First-principles data

monoclinic HfO2 (space group P21/c), Ca on Hf's site next to a vacancy of O, charge -1, spin 1/2, on the O site with 3 Hf at a mean 2.08 Å, about C1 symmetry, nucleus: Hf with 7 O at 2.04 to 2.25 Å, 3.38 Å from the atom with the most spin
functional: DFT-HSE06
remark: hardly checked against measurements for such a metal; the orbital term is left out, and may be large; the isotropic part lacks core polarization
¹⁷⁷Hf isotropic hyperfine parameter a_iso: 17.9 MHz
¹⁷⁷Hf anisotropic hyperfine parameter b (A∥ = a + 2b): 0.47 MHz